Simulation summary

PBEsol run on tin germanide (SnGe2) (space group Pmm2), bismuth-on-tin substitution (site 2 of 4), substitution level 1/8 finished: density of states within about 0.4 eV of the Fermi level = 0.210 states/eV per atom
OFR2 run on titanium zinc nitride (Ti2ZnN) (space group P63/mmc) finished: density of states within about 0.4 eV of the Fermi level = 0.523 states/eV per atom